First-principles data

BLYP gives neutral H_i in double perovskite Ba2MgO6W (30-site supercell, all Δμ = 0 relative to the elemental phases) (remark: doubtful: it includes the strain energy of another functional's geometry) a formation enthalpy of 1.86 eV.